Calculated properties

[rev-vdW-DF2] the reaction BH3* → BH2* + H* on Ru(0001) precovered with 6.9 Cl per nm², 1.02 nm² cell (remark: this method missed its lab check on clean surfaces' barriers; the saddle has no imaginary mode on a rigid slab; the saddle is mainly another motion than the bond's breaking): activation barrier from the adsorbed reactant = 0.14 eV, reverse activation barrier from the separately adsorbed products = 0.46 eV, energy of the transition state less that on the clean surface, both relative to the gas = 1.25 eV
[HSE06 (partly with r2SCAN force constants) + T-matrix and Boltzmann transport] rhombohedral indium gallium zinc oxide (ZnInGaO4) [#160], Ce dopant on a Ga site, orientationally averaged, ordered configuration, 1×10²⁰ cm⁻³ defects in the +1 charge state, without scattering by free carriers (remark: the same calculation in r2SCAN missed its lab check on dopants that give free carriers; the real, disordered material conducts heat much less well): lattice thermal conductivity at 300 K (with only the defect's mass change) = 23.0 W/(m K)